Simulation summary

According to PBEsol, iron telluride (FeTe) (Fm-3m, no. 225) (remark: not the ground state) has a computed bandgap of 0.00 eV.
At the PBE level, hafnium zirconium niobium nitride (HfZr2Nb2N5) (R3m, no. 160) (P = 8 GPa) shows a computed bandgap of 0.00 eV.
At the MS2 level, Bi4O4TeSe (Cmmm, no. 65) (ε = +2% along [010], all other strain components zero) shows a computed bandgap of 0.17 eV.
According to PBE+D3(BJ), ordered In0.75Ga0.25Te0.25Se0.75 (Pm, no. 6) (biaxially strained by -0.75% in the (001) plane) has a computed bandgap of 0.27 eV.